Computed values

Task: estimate the DFT (LDA) result for SnMoS₄ (P6̄m2, No. 187) (ε_[0001] = +3%, uniaxial) (remark: without LO-TO splitting).
Answer: highest-frequency Γ mode without LO–TO splitting 432 cm^-1